Simulation summary

CdHg2Se2Te (space group Cmc21, #36) was studied in PET-OMAD-S+D3(BJ) (machine-learned potential), where its frequency of the lowest Γ-point optical mode (negative values denote imaginary frequencies) equals 14.86 1/cm.